Computed values

| Compound | System | Theory | Remark | Result |
|---|---|---|---|---|
| Ti diffusion along the coincidence interface of Rh(111) with Si-terminated 3C-SiC(111) | matched at 4:3 surface cells, rotated by 30°, SiC strained by 0.7% and 0.7% | r²SCAN | this method missed its lab check; an idealized interface | relative energy of substitutional Ti, referenced to the most stable Ti state there 0.00 eV; energy difference between the substitutional Ti–vacancy pair on Rh sites and the most stable state of Ti there 1.25 eV |
| volume diffusion of Ti in fcc Al | - | RPBE | the same calculation in r2SCAN missed its lab check | relative energy of substitutional Ti, referenced to the most stable Ti state there 0.00 eV; energy difference between the substitutional Ti–vacancy pair on Al sites and the most stable state of Ti there 0.57 eV |